When HfTaSi2 [Pmm2, orthorhombic] (lattice fixed to that of TiTaSi2) is calculated with GGA-PBEsol, the electronic density of states near the Fermi level (within about 0.2 eV) is 0.482 states/eV per atom and the Fermi-surface average of v_F is 6.031 10⁵ m/s.
When InGa2P3 [R3, rhombohedral] is calculated with TASK, the electron effective mass m* is 0.17 m₀.